Calculated properties

CCSD(T) with measured sublimation enthalpies gives the reaction Rh(EtCp)(CO)2(g) + 5/14 CH3CH(CH3)OH(g) → Rh(s) + 5/7 cyclo[C(CHCH3)CHCHCHCH](g) + 5/14 CH3C(CH2)OH(g) + 2 CH2CO(g) a ΔH_298K for the reaction of 3.09 eV.